Simulation summary

Q: What does Boltzmann equation in PET-MAD, on a structure that the potential relaxed and DFT didn't give for tetragonal zinc antimonate [P4<sub>2</sub>/mnm, #136] (temperature: 300)?
A: The share of the lattice thermal conductivity that is tunnelling between modes at 300 K by the Boltzmann equation in a learned potential is 2.10 %, the share of the heat-carrying phonons' scattering that is by four-phonon collisions at 300 K by the Boltzmann equation in a learned potential is 6.9 %, the free path beyond which half of the heat is carried at 300 K by the Boltzmann equation in a learned potential is 52.7 nm, the lattice thermal conductivity along a at 300 K by the Boltzmann equation in a learned potential is 17.95 W/(m K), the lattice thermal conductivity along b at 300 K by the Boltzmann equation in a learned potential is 17.95 W/(m K) and the lattice thermal conductivity along c at 300 K by the Boltzmann equation in a learned potential is 17.60 W/(m K).

Q: What does DFT (r2SCAN) give for hexagonal Al1 Be3 Cu1 O5 [P6<sub>3</sub>mc, #186]?
A: The density is 4.10 g/cm³, the energy above competing phases is 5 meV/atom and the cohesive energy is 6.01 eV/atom.

Task: estimate the DFT (r2SCAN) result for trigonal Ni1 O8 Pd3 [P-3m1, #164].
Answer: bulk modulus 61 GPa

Q: What does r2SCAN+U give for monoclinic Ni1 O3 Pd1 [C2/m, #12]?
A: The magnetic moment is 0.00 μB/atom.

Q: What does r2SCAN+rVV10 give for monoclinic Al2 Ca3 Ga1 Ge3 K1 O14 [Cm, #8]?
A: The energy above competing phases is 61 meV/atom and the cohesive energy is 5.58 eV/atom.

Q: What does r2SCAN0 give for orthorhombic potassium metagermanate [Cmc2<sub>1</sub>, #36]?
A: The formation energy is -1.92 eV/atom.

Task: estimate the r2SCAN+rVV10 result for TlCa2SbO6 [P21/c].
Answer: magnetic moment 0.00 μB/atom

Task: estimate the perturbation theory (r2SCAN) result for Mg3BiN [P63/mmc] (temperature: 600, bands: hse06, carriers: holes, doping: 19).
Answer: electronic permittivity, as AMSET was given it 12.4

Q: What does r2SCAN, for the best-conducting or the mean polarisation give for TbCu4Au [F-43m] (remark: above a zero of ε1 at 1.64 eV that is too damped to count)?
A: The energy of the lowest plasmon for the best-conducting or the mean polarisation is 10.26 eV.

Q: What does r2SCAN+rVV10 give for triclinic In5 Sb3 Sn1 Te1 [P1, #1]?
A: The density is 5.60 g/cm³, the energy above competing phases is 10 meV/atom and the cohesive energy is 2.96 eV/atom.

Q: What does DFT (r2SCAN) give for cubic Ba2 Bi1 Mg1 O6 [Fm-3m, #225]?
A: The formation energy is -2.18 eV/atom.

Q: What does r2SCAN+U give for tetragonal Co2 O4 V1 [P4<sub>1</sub>, #76]?
A: The bulk modulus is 178 GPa.